DFT results

Formula	Symmetry	Case	Functional	Remark	Result
Sc₂CS	R3m	+2% biaxial strain parallel to (0001)	r²SCAN	-	lattice strain perpendicular to the (0001) planes -0.705 %
Th₄N₄I₃Br	I4mm	-	EV93	-	directionally averaged hole effective mass (harmonic mean) 1.158 m_e
LiCo₂Ge	Fm-3m	-	WC	-	density of states N(E) averaged over approximately EF ± 0.2 eV 0.613 states/eV per atom; Fermi-surface average of vF 3.650 10⁵ m/s
TiV₂Si₂	P4/mbm	-	PET-MAD-S 1.6 (machine-learned potential)	-	lowest zone-center optical phonon frequency (negative if imaginary) 163.1 cm^-1
Rb₂NaAgTiSe₄	C222	-	r²SCAN	-	me* 1.39 m_e
YScHf₂Ag₂	P-1	-	r²SCAN	-	ΔEf -0.1 eV per atom
Ba2InPO6	Fm-3m	+0.75% biaxial strain in the (001) plane	PET-OMat-S (machine-learned potential)	-	lowest zone-center optical phonon frequency (negative if imaginary) 129.2 cm^-1
In₂SnTe₅	P1	-	HSE	-	ρ 4.992 g/cm3; mean NN distance 2.810 Å; cell parameter a 7.154 Å; cell parameter along the b axis 7.410 Å; lattice parameter c 7.366 Å; average first-shell bond length around the Te site 2.837 Å
Ni₅Al₂	R-3m	-	GGA-PBEsol	-	compression modulus 193 GPa
InSn	P4/mmm	[100] axis strained by +2%, remaining dimensions unchanged	GGA-PBEsol	doubtful	total energy per atom referenced to zero strain 2.816 meV atom⁻¹
ordered K₀.₇₅Rb₀.₂₅Br	Cmmm	-	GGA-PBEsol	-	transverse sound velocity vt of the polycrystalline aggregate 1.616 km/s; θD from the mean sound velocity 161.8 K
VIr7	Fm-3m	-	rSCAN	-	ΔEf -0.3 eV per atom
ordered Sc₀.₇₅Al₀.₂₅N	Pm-3m	under uniaxial strain of -1.5% in the [001] direction	GGA-PBEsol	-	volume per atom 10 Å3/atom
SrNi	P63/mmc	-	DFT-LDA	doubtful: it includes the strain energy of another functional's geometry	ΔEf 0.0 eV per atom
ZnSeF	C2	+2.4% biaxial strain in the (001) plane	HSE06+BSE	-	binding energy of the first direct exciton 1.034 eV; lowest optically allowed excitonic transition energy 1.852 eV
SNF	P-42₁c	1 GPa	DD-r2SCANH	-	calculated band gap 6.3 eV